First-principles data

[DFT-r2SCAN] amorphous In-Ga-Zn oxide (In:Ga:Zn = 1:2:1), O atom (bonded to 1 Ga and 2 Zn; 2.51 Å from the defect) at an O vacancy holding one H (charge +1; as H on metal; the missing O was bonded to 1 In, 2 Ga and 1 Zn; nearest metals Ga at 1.8 Å, Ga at 2.1 Å, In at 2.2 Å, Zn at 2.4 Å and Zn at 3.6 Å) (remark: such values missed their lab check; a learned potential made the glass): quadrupole coupling C_Q of ¹⁷O = 4.20 MHz, field-gradient asymmetry η = 0.22
[HSE06 on r2SCAN geometries] a-InGaZnO (In:Ga:Zn = 3:1:2), O atom (bonded to 4 In; 3.05 Å from the defect) at interstitial H (charge -1; as H on metal; nearest metals In at 1.8 Å, In at 2.1 Å, Zn at 2.6 Å, Ga at 3.1 Å and In at 3.2 Å) (remark: such values missed their lab check; a learned potential made the glass; usually not the lowest form at this charge): quadrupole coupling C_Q of ¹⁷O = -1.88 MHz
[r2SCAN+rVV10] polar orthorhombic (Pca21) HfO2 with Er on 6.25% of the cation sites and compensating vacancies on 1.56% of the O sites, (111) film at 0% biaxial strain, one quasi-random Hf30Er2O63 cell: mean Born effective charge of Er = 3.91 e, mean Born effective charge of Hf = 5.17 e, mean Born effective charge of O = -2.59 e
[rev-vdW-DF2//r2SCAN+rVV10] β-Si3N4(0001) slab with coverages of 6.0 nm⁻² for Si-H and 6.0 nm⁻² for NH, reaction N-H* + SiMe3(NMe2) → N-SiMe3* + HNMe2 (SiMe3(NMe2) = (dimethylamino)trimethylsilane), 1.50 nm² surface unit cell (remark: not checked against measurements): reaction energy (from the separated reactants to the adsorbed products) = 0.02 eV, reaction energy (from the separated reactants to the separated products) = 0.33 eV, desorption energy of the gaseous product = 0.32 eV
[DFT-PBEsol] Y-doped wurtzite GaN with Y on 16.7% of cation sites, (0001) thin film under +2% biaxial strain, one quasirandom Ga40Y8N48 supercell (remark: not checked against measurements): static permittivity perpendicular to c (at fixed strain) = 11.82, static permittivity along c (at fixed strain) = 14.23
[HSE06 on r2SCAN+rVV10 geometries] free-standing (010) slab of nonpolar orthorhombic (Pbcn) ZrO2 with 2 cation layers, indices defined for lattice constants 5.0, 5.6, 5.2 Å, nothing adsorbed (remark: not checked against measurements; the Pbcn crystal isn't quite a minimum; the film left that phase as it relaxed, and what it became depends on the search): excess energy per surface area (mean of both faces, relative to the crystal) = 1.131 J/m², energy relative to the bulk monoclinic (P21/c) phase = 1032.1 meV per cation, magnitude of the difference between its faces' vacuum levels = 0.00 eV
[ωB97M-V/SMD//B3LYP-D4 with no outer waters] aqueous [Co(CHN4)(H2O)5]⁺ ion, octahedral, quartet, ligand bound by 1 ring N; ligand, in any protonation state: tetrazolate: intrinsic atomic orbital charge on Co = 1.42 e, intrinsic atomic orbital charge on the tetrazolate ligand = -0.80 e, mean intrinsic atomic orbital charge per water ligand = 0.08 e, intrinsic atomic orbital charge on the most positive H = 0.436 e, spin population on Co = 2.79
[transition-state theory on rev-vdW-DF2//r2SCAN+rVV10] bare tungsten(110), reaction Ru(tmm)(CO)3 → C7H5O3Ru* + H* (by C-H scission; Ru(tmm)(CO)3 = tricarbonyl(trimethylenemethane)ruthenium) at a full inhibitor layer of trimethoxy(propyl)silane (bound by Si(nPr)(OMe)3 → SiC5H13O2* + CH2O* + ½ H2; 2.0 per nm²), supercell area 1.48 nm², p_gas = 10 Pa (remark: not checked against measurements; an unconfirmed saddle; assumes that the H is carried off; the inhibitors move aside, over an unknown barrier; with estimated vibrations): log10 of the net rate per site in s⁻¹, ignoring competing reactions (150 °C) = -17.2, log10 of the net rate per site in s⁻¹, ignoring competing reactions (250 °C) = -14.6, log10 of the net rate per site in s⁻¹, ignoring competing reactions (350 °C) = -12.8
[transition-state theory on HSE06-D3(BJ)//r2SCAN+rVV10 with a CCSD(T) cluster correction] Si(111) with a single hydrogen atom chemisorbed on each first-layer silicon atom, etch step (*Si)3Si• + CHF3(g) → (*Si)3SiF + CHF2(g) (the dangling bond taking F from CHF3), 1.15 nm² supercell (remark: this method missed its lab check on barriers; semilocal DFT tends to lower or remove radicals' barriers): log10 of the rate of crossing the barrier in s⁻¹ (from the gas at 1 Torr, per free site, 25 °C) = -23.5, log10 of the rate of crossing the barrier in s⁻¹ (from the gas at 1 Torr, per free site, 250 °C) = -12.1, log10 of the rate of crossing the barrier in s⁻¹ (from the gas at 1 Torr, per free site, 600 °C) = -5.7, log10 of the rate constant of crossing the barrier in s⁻¹ (from the adsorbed state, 25 °C) = -14.9
[HSE06 on r2SCAN+rVV10 geometries] scandium-doped ZrO2 in the polar Pca2_1 phase, Sc on 6.25% of cation sites with compensating V_O on 1.56% of O sites, Zr30Sc2O63 SQS (one configuration), (111) film strained biaxially by -2%, collective polarization reversal, anions crossing the cation planes, Pbcm-mediated: calculated band gap (at the transition state) = 4.68 eV
[transition-state theory with Eckart tunneling on ωB97M-V//ωB97X-D3(BJ)] gas-phase reaction Hf(CH3O)3Cp + Si(NH2)4 → Hf(NHSi(NH2)3)(CH3O)2Cp + CH3OH, second reactant: a molecular model of an amino group; surface modeled: silicon nitride (remark: not checked against measurements; another of the model's groups binds in the highest saddle, which may lie too low; overstated, as the saddle lies below the reactants): log10 of the rate constant in cm³ molecule⁻¹ s⁻¹ (100 °C, high-pressure limit) = -17.2, log10 of the rate constant in cm³ molecule⁻¹ s⁻¹ (200 °C, high-pressure limit) = -17.1, log10 of the rate constant in cm³ molecule⁻¹ s⁻¹ (300 °C, high-pressure limit) = -17.0, log10 of the rate constant in cm³ molecule⁻¹ s⁻¹ (400 °C, high-pressure limit) = -16.9
[rev-vdW-DF2//r2SCAN+rVV10] amorphous SiO2 with 4.1 OH per nm², reaction EtOH → OEt* + H* (by O-H scission, opening one of the surface's Si-O bonds; EtOH = ethanol), 1.45 nm² cell (remark: r2SCAN+rVV10 missed its lab check on barriers; a lower path may exist; one patch of a glass that a learned potential made; the slab has a lower form): activation barrier (from the adsorbed state) = 1.39 eV, transition-state energy (relative to the separated reactants) = 0.42 eV
[B2GP-PLYP-D3(BJ)//ωB97X-D3(BJ)] the gas-phase dissociative ionization e⁻ + Ru(CO)4(PH3) → Ru(CO)3(PH3)⁺ + CO + 2 e⁻ (remark: not checked against measurements): thermochemical threshold energy at 0 K = 8.73 eV
[DFT-HSE06] rutile GeO2 (P42/mnm), F on O's site next to a vacancy of Ge, charge -2, spin 1/2, about Cs symmetry, nucleus: Ge with 6 O at 1.77 to 1.95 Å, 3.36 Å from the atom with the most spin, mean of 2 alike: quadrupole coupling eQVzz/h of ⁷³Ge = 47.1 MHz, field-gradient asymmetry η = 0.47, net spin on the atom (in its Voronoi cell) = -0.001 electrons
[RPBE//rev-vdW-DF2] CH2CCHCCH adsorbed on Ni/Si-terminated NiSi(111) (remark: the same calculation in rev-vdW-DF2 missed its lab check on binding energies): harmonic free energy of adsorption at 10 Pa (200 °C) = -1.52 eV, harmonic free energy of adsorption at 10 Pa (300 °C) = -1.19 eV, harmonic free energy of adsorption at 10 Pa (400 °C) = -0.87 eV
[PBE0-D3(BJ)//ωB97X-D3(BJ)] Zr + F dissociation channel of the isolated ZrF molecule (remark: not checked against measurements; a ground state's spin is unsure; an atom's spin-orbit lowering may be too small): bond dissociation energy at 0 K = 6.28 eV